Simulation summary

With r2SCAN, we obtain for monoclinic Ge4HfTa2Y2 (P21/c) a magnetic moment per atom of 0.00 Bohr magnetons per atom.